DFT results

We ran r²SCAN on the Al1 N2 Ti1(11-20) surface (P3m1) (9.5 Å thick) (remark: doubtful: it includes the strain energy of another functional's geometry) and found that its specific surface energy is 1.74 J/m2.
We ran MEAM (force field) on the fcc Zr(001) surface (6.7 Å thick) and found that its specific surface energy is 2.59 J/m2. Measurements on Zr (α (hcp), P63/mmc) find a mean surface energy of 1.9 J/m².